Simulation summary

hybrid DFT (HSE06) run on zinc thiogallate [P-42m], Al_Zn finished: (+1/0) charge transition level above the VBM = 3.13 eV, (+1/0) charge transition level below the CBM = 0.04 eV
r2SCAN with HSE06 band edges run on orthorhombic lanthanum gallate, Mg_Ga finished: (0/−1) charge transition level above the VBM = 0.66 eV, (0/−1) charge transition level below the CBM = 4.75 eV
r2SCAN with HSE06 band edges run on BaMoO3(SeO3) [P21/c], Cl on O's site, site 4e at 0.49 0.15 0.33 (remark: further charges may be stable) finished: (+1/−1) charge transition level above the VBM = 2.99 eV, (+1/−1) charge transition level below the CBM = 1.43 eV
r2SCAN with HSE06 band edges run on ordered Mg0.25Zn0.75Se [P-43m], V_Mg (remark: further charges may be stable) finished: (−1/−2) charge transition level above the VBM = 1.27 eV, (−1/−2) charge transition level below the CBM = 1.36 eV
r2SCAN with HSE06 band edges run on schafarzikite-type zinc antimonite, H_i finished: (+1/−1) charge transition level above the VBM = 2.74 eV, (+1/−1) charge transition level below the CBM = 0.89 eV
r2SCAN+rVV10 with HSE06 band edges run on CdZnTe2 [P3m1], interstitial Cd (remark: further charges may be stable) finished: (+2/+1) charge transition level above the VBM = 0.81 eV, (+2/+1) charge transition level below the CBM = 0.88 eV, (+1/0) charge transition level above the VBM = 1.11 eV, (+1/0) charge transition level below the CBM = 0.58 eV
r2SCAN with HSE06 band edges run on ordered ZnGeAs0.5P1.5 [C2], Ge_Zn finished: (+2/+1) charge transition level above the VBM = 1.01 eV, (+2/+1) charge transition level below the CBM = 0.79 eV, (+1/0) charge transition level above the VBM = 1.21 eV, (+1/0) charge transition level below the CBM = 0.58 eV, (0/−2) charge transition level above the VBM = 1.77 eV, (0/−2) charge transition level below the CBM = 0.03 eV
hybrid DFT (HSE06) run on ordered BaSe0.5S0.5 [R-3m], N_S finished: (0/−1) charge transition level above the VBM = 1.93 eV, (0/−1) charge transition level below the CBM = 0.98 eV
r2SCAN with HSE06 band edges run on YTa3N6 [P2_1/m], V_Y (remark: further charges may be stable) finished: (+3/−3) charge transition level above the VBM = 0.71 eV, (+3/−3) charge transition level below the CBM = 0.59 eV
r2SCAN with HSE06 band edges run on LaCuTeS [P2_1/c], V_Cu finished: (0/−1) charge transition level above the VBM = 0.01 eV, (0/−1) charge transition level below the CBM = 1.05 eV
hybrid DFT (HSE06) run on Ba2LaTaO6 [C2/m], Ba vacancy finished: (0/−2) charge transition level above the VBM = 0.98 eV, (0/−2) charge transition level below the CBM = 4.11 eV
r2SCAN+rVV10 with HSE06 band edges run on ordered Hg0.5Cd0.5Te [P3m1], Te_Hg (remark: further charges may be stable) finished: (+2/+1) charge transition level above the VBM = 0.03 eV, (+2/+1) charge transition level below the CBM = 0.58 eV, (+1/0) charge transition level above the VBM = 0.23 eV, (+1/0) charge transition level below the CBM = 0.39 eV